We ran RPBE//rev-vdW-DF2 on *Al(CH₃)₂Cl₂ + *NiCl → *Al(CH₃)Cl₂ + *Ni(CH₃)Cl on Al-terminated Ni₂Al₃(101̄1) (remark: this method puts whole depositions too far uphill) and found that its energy of reaction with all species adsorbed separately is -0.29 eV.
When polar orthorhombic Hf₀.₂₅Zr₀.₇₅O₂ (space group 29) with cation-site Sr at 6.25% and compensating O vacancies on 3.12% of the O sublattice (zero stress, one Zr₂₃Hf₇Sr₂O₆₂ SQS supercell, best unconstrained minimum-energy path found for switching 32 f.u.) is calculated with r²SCAN+rVV10 (remark: not checked against measurements), the polarisation switching barrier is 22.8 meV per formula unit.
When Ca on Al's site next to Ca on Al's site in alpha-Al2O3 (R-3c) (charge -1, spin 1/2, about C1 symmetry, nucleus: Al with 6 O at 1.84 to 1.99 Å, 1.85 Å from the atom with the most spin) is calculated with HSE06 hybrid DFT, the aluminum-27 nuclear quadrupole coupling eQV_zz/h is 2.75 MHz, the EFG asymmetry (Vxx − Vyy)/Vzz is 0.65, the local spin population from Voronoi analysis is -0.002 electrons, the s-orbital spin population in the atom's PAW sphere is -0.001 electrons and the p-projected spin magnetization within the atom's PAW sphere is -0.003 electrons.
We ran r²SCAN ΔSCF on an In atom (with a share of the trapped electrons; neighbours O at 2.19, 2.26, 2.28, 2.33 and 2.39 Å; nearest metal Zn at 2.76 Å; 1.8 Å from the defect) at an O vacancy (charge 0; the missing O was bonded to 1 In and 2 Zn; nearest metals Zn at 1.8 Å, In at 1.8 Å, Zn at 1.8 Å, In at 3.4 Å and In at 3.4 Å) in amorphous phase of In-Ga-Zn-O with 1:3:2 cation stoichiometry (remark: not checked against measurements; a learned potential made the glass) and found that its EB(In 3d) − ⟨EB(In 3d, defect-free film)⟩ is -0.35 eV.
When boron diffusion along the [001]-tilt Σ13 (510) symmetric grain boundary in bcc W is calculated with DFT (PBEsol) (remark: the same calculation in r2SCAN missed its lab check), the relative energy of substitutional B, referenced to the most stable B state there is 2.56 eV and the ΔE(B_i) relative to the most stable B state there is 0.00 eV.
When the etch step (*Ge)GeCl3 + HF(g) → *GeH + GeCl3F(g) (HF breaking the last Ge-Ge back bond) on H/Ge(111) at a coverage of one H on every top-layer Ge atom (1.25 nm² surface cell) is calculated with r²SCAN+rVV10 (remark: this method missed its lab check on barriers), the reaction barrier measured from the adsorbed initial state is 2.23 eV, the transition state energy ETS referenced to the free reactants is 1.94 eV and the transition-state energy relative to the adsorbed products is 1.72 eV.
We ran r2SCAN meta-GGA on the Ru-doped Σ17(410)[001] symmetric tilt grain boundary in fcc Cu (area per solute atom of 0.79 nm²) (remark: only its sign was checked against measurements) and found that its change in Griffith work of interfacial separation per solute atom (Rice-Wang, negative if embrittling), solute at the energetically preferred site on either fracture surface is 0.25 eV and its change in work of separation per unit area (solute at its most stable site on either fracture surface) is 0.05 J/m^2.
We ran LC-ωPBE-D3(BJ)/SMD//B3LYP-D4 on W–O bond cleavage in WO₂(OH)-OWO₂OH (a cluster model of WO₃) by aqueous NH₂OH attacking through its O atom (pathway with the entering group first bound to the metal, at 1 M etchant with 3 more explicit waters) (remark: this method missed its lab check; the change with temperature is unreliable; the metal has fewer neighbors than in many solids, so may react far more easily than its film; the metal may hold too few waters; ωB97M-V's barriers on metals are below measured ones; forms with a further bridge, which can be much lower, were left out) and found that its log10(k_Eyring/s⁻¹) per bond at 80 °C with 1 mol/L etchant is 6.5.
When the etch step *Ga + *NH2 + HI(g) → *Ga-I + NH3(g) (HI turning NH2 into NH3) on (0001)-oriented GaN whose top Ga sites are 75% NH₂-covered and otherwise NH₃-covered (1.05 nm² surface cell) is calculated with rev-vdW-DF2//r²SCAN+rVV10 (remark: not checked against measurements; a higher saddle may lie on the way; the polar slab has an unscreened field; the saddle covers only a later part of the step; the saddle may be that of another motion), the Ea from the initial state of the path is 1.01 eV and the apparent activation barrier relative to the separated reactants is -0.01 eV.
When layered hexagonal GaN co-doped with 16.7 cat% Zn and 16.7 cat% Ti, held flat (lattice-matched in plane to wurtzite (0001), biaxially strained by -2%, one SQS supercell (Ga₃₂Zn₈Ti₈N₄₈)) is calculated with r²SCAN+rVV10, the volume per cation is 22.24 Å³, the c-to-a ratio is 1.651 and the mean of the two in-plane normal stresses (positive in tension) is -26.9 GPa.
When the etch step (*GeH)(*Si)2SiH + Cl2(g) → (*GeH)(*Si)SiHCl + *SiCl (Cl2 breaking the Si-Si back bond) on H-covered Si₀.₅Ge₀.₅(100) surface (2×1, 1 H on each dimer atom) (initial d(Si–H) = 1.49 Å, d(Si–Si) = 2.35 and 2.36 Å, d(Si–Ge) = 2.46 Å at the reacting Si, 2.36 Å bond cleaved, 1.22 nm² supercell) is calculated with r²SCAN+rVV10 (remark: its k-points omit Γ, so the gap may be too wide; one random arrangement of the alloy), the vacuum-referenced highest occupied eigenvalue of the slab prior to the step is -5.06 eV, the slab LUMO energy vs. vacuum before the reaction step is -3.37 eV, the highest occupied orbital energy ε_HOMO of the slab relative to E_vac (post-step, any volatile product removed) is -5.38 eV and the lowest unoccupied eigenvalue of the reacted slab, referenced to the vacuum level, with no gas-phase products present is -3.65 eV.
We ran LAK on r²SCAN geometries on heavily tin-doped AlP (F-43m, 1.5×10²¹ dopant atoms/cm³ on 6.25% of the aluminum sites) (regularly spaced neutral dopants, constrained to the pristine r2SCAN cell, no SO coupling) (remark: not checked against measurements; the Fermi level is uncertain) and found that its Fermi level relative to the conduction band minimum is 0.410 eV.
We ran optB88-vdW//rev-vdW-DF2 on the reaction Rh(CH2CHCHCH2)(Cp)* → Rh(cyclo[CCHCHCHCH])(CH2CHCHCH2)* + H* on Rh(111) (remark: the same calculation in rev-vdW-DF2 missed its lab check; an adsorbate's ring lies on the surface, and has nearly left its metal) and found that its activation energy (Ea) relative to the adsorbed reactant state is 0.58 eV.
We ran ωB97X-D3(BJ) on gaseous Ti(CH2Ph)Cl3 (name: (benzyl)trichlorotitanium) and found that its zero point energy (ZPE) is 3.348 eV.
We ran rev-vdW-DF2//r²SCAN+rVV10 on the reaction GaCl3(g) → GaCl2* + Cl* (dissociative adsorption; GaCl2 goes to the P atom and Cl to the Ga atom) at two bonded surface atoms (bare Ga and bare P) on bare GaP(110) (1.25 nm² supercell) (remark: not checked against measurements) and found that its E_ads before reaction (negative = bound) is -2.26 eV and its reaction energy ΔE (separated reactants → product) is -1.70 eV.
We ran RPBE on a single Pt atom adsorbed on Ir(110) (remark: the same calculation in r2SCAN+rVV10 missed its lab check on barriers) and found that its lowest-barrier direction's hop activation energy is 0.764 eV, its second-lowest directional hopping barrier for surface diffusion is 1.139 eV and its exchange-mechanism migration barrier of the adatom at the surface is 1.147 eV.
When the intermediate in the aqueous cleavage of the Si-N bond of Si(OH)2F-NHSiH3 (a cluster model of silicon nitride) by two HF (3 further explicit waters, etchant at 1 mol/L, its parts already together, associative path; at this point: adduct) is calculated with ωB97M-V/SMD//B3LYP-D4, the Wiberg bond index of the Si–N bond to the leaving group is 0.41, the IAO charge on the central Si atom is 1.96 e and the leaving-nitrogen IAO charge is -0.94 e.
We ran DD-RSH-CAM on an O dopant on a P site (OP) in ordered In₀.₅Al₀.₅P (P4̄m2, No. 115) and found that its d_min(O–Al), q = +1 is 1.76 Å, its Δr(O) from the lattice site, q = +1 is 0.54 Å, its d_min(O–Al), q = -1 is 1.72 Å and its Δr(O) from the lattice site, q = -1 is 0.98 Å.
We ran r2SCAN meta-GGA on a Ga atom (neighbours O at 1.82, 1.83 and 1.85 Å; H at 1.59 Å; nearest metal Zn at 2.86 Å; 1.59 Å from the defect) at an O vacancy with one H 2.5 Å away (charge -1; as H on metal; the missing O was bonded to 1 In and 2 Zn; the metals nearest to the vacant site are Zn at 1.2 Å, In at 1.9 Å, Zn at 2.8 Å, Ga at 3.1 Å and Ga at 3.4 Å) in a-InGaZnO₄ (low density, 5.24 g/cc) (remark: not checked against measurements; a learned potential made the glass; metals trap two of the electrons, and in HSE06 such forms are almost never as stable as charge +1; without the cell's charged background, about 0.2 eV higher per unit of positive charge; with the core hole its sign may differ) and found that its Ga 1s binding energy shift without final-state effects, relative to the Ga average in the defect-free film is -0.06 eV and its initial-state Ga 1s core-level shift (CLS) from the same atom's binding energy in the pristine structure is -0.22 eV.
We ran TASK on O interstitial near the amorphous HfO₂/amorphous InGa₃Zn₂O₈ interface (5.9 Å into the amorphous InGa3Zn2O8 from interface 1, bonded to 1 Ga + 1 O + 1 Zn at charge 0, bonded to 3 Ga at charge -2) (remark: one site in one model; includes a wider rearrangement of the stack; the defect moves or rebonds away from this site; not converged with the cell's size; its depth differs with its charge; the same calculation in HSE06 missed its lab check) and found that its effective correlation energy U for defect charge q = -1 is -0.52 eV.
We ran r2SCAN meta-GGA on a Cl interstitial defect (Clᵢ) in titanium diboride (P6/mmm, No. 191) (P_Cl₂ = 1 bar, solid solution only, compounds not considered) (remark: not checked against measurements) and found that its log10 of the equilibrium concentration of dissolved Cl in atoms per host atom at 100 °C is -168.6, its log10 of the equilibrium concentration of dissolved Cl in atoms per host atom at 400 °C is -95.8 and its log10 of the equilibrium concentration of dissolved Cl in atoms per host atom at 800 °C is -62.0.
We ran r2SCAN meta-GGA on chlorine interstitial defect in a-Ga-Zn-O, Ga/Zn = 1/2 (at a site where it is a chloride anion at net charge -1, Cl bound to Zn neighbors at 2.31 and 2.33 Å, electron chemical potential at the CBM, μ_Cl = ½μ(Cl₂)) (remark: a learned potential made the glass; not checked against measurements; one site in one model; includes a lasting rearrangement of the glass) and found that its formation energy of the defect in the -1 charge state is -2.07 eV.
We ran BEEF-vdW on rev-vdW-DF2 geometries on an ordered monolayer of the amine C8H19N (R-NH2 → RNH2*, R = octyl) on bare NiAl(110) surface (4.33 molecules per square nanometre, with 1 in the computational cell) (remark: this kind of calculation missed its lab check; such changes were mostly too negative) and found that its work-function modification Δϕ due to the coating is -2.91 eV.
We ran PBEsol ΔSCF on r²SCAN geometries on Cu on Ga's site next to S on As's site in zinc-blende GaAs (F-43m) (charge -1, atom: Cu with 1 S at 2.35 Å and 3 As at 2.37 Å, part of the defect) (remark: such values missed their lab check, which had only other elements; one k-point can split like atoms by about 0.3 eV) and found that its Cu 2p core-level shift with respect to Cu_Ga in the -2 charge state is 0.24 eV.
We ran r2SCAN meta-GGA on a Zn atom (bonded to 4 O; 3.78 Å from the defect) at an O vacancy with one H 4.0 Å away (charge -1; as H on metal; the missing O was bonded to 2 Ga and 2 Zn; the metals nearest to the vacant site are Ga at 1.3 Å, Zn at 1.8 Å, Zn at 2.1 Å, Zn at 3.2 Å and Zn at 3.4 Å) in amorphous Ga-Zn-O with Ga:Zn = 1:1 (remark: such values missed their lab check; a learned potential made the glass; metals trap two of the electrons) and found that its ⁶⁷Zn quadrupole coupling constant (C_Q) is 17.0 MHz and its electric-field-gradient (EFG) asymmetry η is 0.70.
We ran HSE06 on r²SCAN geometries on an In atom (bonded to 6 O at 2.10 to 2.49 Å) in amorphous In-Ga-O with In:Ga = 2:1 (sample 7, generated by quenching, no defect introduced) (remark: such values missed their lab check, which had only other elements; a learned potential made the glass) and found that its C_Q (e²qQ/h) of ¹¹⁵In is 209 MHz.
We ran r2SCAN meta-GGA on one added atom of silver in nickel monosilicide (Pnma, No. 62) (in a Ni site, the original Ni pushed off it) and found that its partial charge on silver from Bader analysis is -0.27 e, its atomic magnetic moment of silver is 0 μ_B, its relaxation volume ΔV_rel is 21.8 Å³, its minimum Ag-Si distance is 2.42 Å and its minimum Ag-Ni distance is 2.53 Å.
We ran r²SCAN on HSE06 geometries on the Mg-O pair (MgAl–ON) in aluminium nitride (charge +1, spin 1/2, about Cs symmetry, nucleus: Mg with 3 N at 1.98 to 2.21 Å and 1 O at 2.02 Å, part of the defect, 2.21 Å from the atom with the most spin) and found that its local spin population from Voronoi analysis is 0.020 electrons.
When an O atom (bonded to 2 In and 1 Ga; 3.63 Å from the defect) at an O vacancy (charge +2; the missing O was bonded to 3 In and 1 Ga; nearest metals Ga at 2.0 Å, In at 2.3 Å, In at 2.7 Å, In at 2.8 Å and In at 3.1 Å) in amorphous In-Ga-O with In:Ga = 3:1 is calculated with HSE06 on r²SCAN geometries (remark: such values missed their lab check; a learned potential made the glass), the C_Q(¹⁷O) is 5.42 MHz.
When an O atom (bonded to 2 In and 2 Ga; to 2 In and 1 Ga without the defect; 3.80 Å from the defect) at an O vacancy holding two H (charge +2; as one H on metal and a hydroxyl; the missing O was bonded to 3 Ga; nearest metals Ga at 1.8 Å, Ga at 2.3 Å, Ga at 2.7 Å, Ga at 3.0 Å and Ga at 3.0 Å) in amorphous In-Ga-O with In:Ga = 1:2 is calculated with r2SCAN meta-GGA (remark: such values missed their lab check; a learned potential made the glass), the C_Q(¹⁷O) is -2.32 MHz and the electric-field-gradient (EFG) asymmetry η is 0.73.
When an N dangling bond (backed by three Ga) with added F near the interface of Al2SiO5 on GaN(0001) (1.2 Å into the GaN from interface 2, the N face, (000-1), of GaN against Al2SiO5) is calculated with r2SCAN meta-GGA (remark: one site in one model; the site was built around H, so may be tight; a lower structure may be missing; not checked against measurements), the binding energy of F relative to a free F atom (positive if bound), charge state 0 before and after binding is 2.74 eV.
We ran PBEsol on HSE06 geometries on Li on Ga's site next to Zn on Ga's site in β-Ga2O3 (C2/m) (charge 0, spin 1/2, on the Ga site with 4 O at a mean 1.84 Å and the Ga site with 4 O at a mean 1.84 Å, about C1 symmetry, nucleus: Ga with 4 O at 1.83 to 1.86 Å, 3.2 Å from the atom with the most spin) and found that its nuclear quadrupole coupling constant (NQCC) of gallium-69 is -14.6 MHz and its local spin population from Voronoi analysis is -0.001 electrons.